Calculated properties

- Ag4CuInSn2 (space group Pm, no. 6): PET-OMat-S (machine-learned potential) energy of formation 0.02 eV per atom
- Zn4Te2SSe (space group Amm2, no. 38), at 6 GPa: HSE06@PBE theoretical band gap 1.93 eV
- AlBN2 (space group Cm, no. 8), at 12 GPa: LDA mean electron mass 1.10 electron masses
- TaNb5C6 (space group P-6), -2% biaxial strain in the (0001) plane: r²SCAN volume 11.9 Å³ per atom